First-principles data

At the rev-vdW-DF2//r²SCAN+rVV10 level, a neutral Pb atom on Si's site in clean Si(001)-2×1, with its top two layers of Ge (2.36 nm² cell) (remark: r2SCAN+rVV10 missed its lab check; includes a rearrangement of the surface) shows a third-layer segregation energy under a dimer row, referenced to the ninth layer, negative if favourable of -0.56 eV.

According to r²SCAN+rVV10, a neutral Sb atom on Si's site in clean Si(001)-2×1 whose outermost layer is P (computational cell spanning 2.36 nm^2) (remark: this method missed its lab check; a carrier lies partly on the slab's underside; a state is metallic, and so sensitive to the k-mesh; includes a rearrangement of the surface) has a segregation energy, ninth to third atomic layer beneath a dimer row, negative values favorable of 0.15 eV.

According to HSE06-D3(BJ)//r²SCAN+rVV10, a neutral Te atom on Si's site in clean Si(001)-2×1, with its top layer of As (2.36 nm² cell) (remark: r2SCAN+rVV10 missed its lab check; includes a rearrangement of the surface) has a third-layer segregation energy under a dimer row, referenced to the ninth layer, negative if favourable of -0.15 eV.

At the RPBE//r²SCAN+rVV10 level, a neutral Sn atom on Si's site in clean Si(001)-2×1, with its top layer of As (2.36 nm² cell) (remark: r2SCAN+rVV10 missed its lab check; includes a rearrangement of the surface) shows a third-layer segregation energy under a dimer row, referenced to the ninth layer, negative if favourable of 0.26 eV.